r²SCAN+rVV10 gives Ba2P7Cl [P2_1/m] an incompressibility of 34 GPa.